We ran transition-state theory on r2SCAN on r2SCAN+rVV10 geometries on one NH3 molecule in densified non-crystalline SiO2 (remark: not checked against measurements; the glass is a bond-switching model; uncertain by an order of magnitude or more; a real film may be far more permeable; in some cells a lower path may be missing, or one of the path's saddles is unconfirmed, so the barrier may be too low) and found that its median log10 gas permeability over 5 cells (mol·m⁻¹·s⁻¹·Pa⁻¹, dilute limit, 200 °C) is -30.8, its median log10 gas permeability over 5 cells (mol·m⁻¹·s⁻¹·Pa⁻¹, dilute limit, 400 °C) is -26.5 and its median log10 gas permeability over 5 cells (mol·m⁻¹·s⁻¹·Pa⁻¹, dilute limit, 900 °C) is -22.0.